First-principles data

Task: estimate the B3LYP+SOC result for Na₂CaSnCl₆ in R3.
Answer: computed band gap Eg 5.04 eV

Task: estimate the HSE12 result for Sr₂AgCuO₄ in C2/m.
Answer: computed band gap Eg 1.71 eV

In experiments on Ag2CO3 (monoclinic, P21/m) at ambient pressure, the band gap is 2.5 eV.
Q: What does TASK give for monoclinic Ag₂CO₃ (at a pressure of 10 GPa)?
A: The computed band gap Eg is 1.39 eV.

Q: What does r2SCAN0 give for InAlSb2 in P3m1 (-2.25% biaxial strain in the (0001) plane, other dimensions held)?
A: The computed band gap Eg is 1.97 eV.